Calculated properties

| Formula | Space group | System | Method | Remark | Result |
|---|---|---|---|---|---|
| Pd12Cu3Sb4 | P6_3/m | (0001) facet | PET-MAD, on structures that it relaxed and DFT didn't | on (0001), next to Pd | barrier to splitting adsorbed H2 by a learned potential, which relaxed the structures 0.09 eV; transition-state energy for splitting H2 by a learned potential, which relaxed the structures -0.16 eV |
| monoclinic cobalt monogermanide | - | (3 1 -1) facet | PET-MAD, on structures that it relaxed and DFT didn't | on (31−1), next to Co | barrier to splitting adsorbed H2 by a learned potential, which relaxed the structures 0.13 eV; transition-state energy for splitting H2 by a learned potential, which relaxed the structures -0.43 eV; energy of H2's fragments side by side by a learned potential, which relaxed the structures -0.43 eV |
| Ti2Cd2B3 | P-3m1 | (10-10) facet | PET-MAD, on structures that it relaxed and DFT didn't | on (10−10), next to Ti | barrier to splitting adsorbed H2 by a learned potential, which relaxed the structures 0.27 eV; transition-state energy for splitting H2 by a learned potential, which relaxed the structures -0.33 eV; energy of H2's fragments side by side by a learned potential, which relaxed the structures -1.87 eV |
| iron monoboride (FeB) | Pccn | (0 0 1) facet | PET-MAD, on structures that it relaxed and DFT didn't | on (001), next to Fe | barrier to splitting adsorbed H2 by a learned potential, which relaxed the structures 0.35 eV; transition-state energy for splitting H2 by a learned potential, which relaxed the structures -0.31 eV |